Simulation summary

With r²SCAN, we obtain for La3TiAl2O9 (P-3m1) (under biaxial strain of +1.5% in the (11-20) plane) a perpendicular strain ε⊥ along the (11-20) normal of -1.571 %.